DFT results

Within LDA on r2SCAN+rVV10 geometries, a vacuum-separated Hf0.5Zr0.5O2 (001) slab containing 6 cation planes and constructed from the non-centrosymmetric orthorhombic structure (space group Pca2_1) (polar axis c, Hf and Zr in alternate planes, with 1 × (O²⁻ added on the positive face and O²⁻ taken off on the negative face) per 26 Å² cell, faces named by its polarization as cut) (remark: not checked against measurements; the film left that phase as it relaxed, and what it became depends on the search) is found to have a slab energy in excess of the bulk crystal divided by the total area of both surfaces of 1.731 J m-2, an excess energy over the monoclinic bulk crystal (space group P21/c) of 520.1 meV per cation and a difference in vacuum energy level, positively poled face minus negatively poled face of 0.00 eV.

Within PBEsol on r2SCAN+rVV10 geometries, a vacuum-separated HfO2 (001) slab containing 4 cation planes and constructed from the non-centrosymmetric orthorhombic structure (space group Pca2_1) (polar axis along c, bare slab, optimized in-plane lattice constants, areas and face labels from the as-cut cell and its polarization) (remark: not checked against measurements; the film left that phase as it relaxed, and what it became depends on the search) is found to have a slab energy in excess of the bulk crystal divided by the total area of both surfaces of 1.149 J m-2, an excess energy over the monoclinic bulk crystal (space group P21/c) of 529.7 meV per cation and a difference in vacuum energy level, positively poled face minus negatively poled face of 0.00 eV.

Within HSE06 on r2SCAN+rVV10 geometries, a free-standing (010) film of 4 cation layers cut from monoclinic (P21/c) ZrO2 (bare) (remark: not checked against measurements; the film left that phase as it relaxed, and what it became depends on the search) is found to have a slab energy in excess of the bulk crystal divided by the total area of both surfaces of 1.093 J m-2, an excess energy over the monoclinic bulk crystal (space group P21/c) of 456.9 meV per cation and an abs. face-to-face vacuum-level offset of 0.00 eV.